First-principles data

* MgCd3ZnS3Se2 (Cm), Cm order with 42% unlike pairs: r²SCAN E − E(Cm order, 37% unlike pairs) -11.00 meV/atom
* triclinic Fr5BrClI3 (P1), Cm order with 42% unlike pairs: GGA-PBEsol E − E(Cm order, 37% unlike pairs) -0.411 meV/atom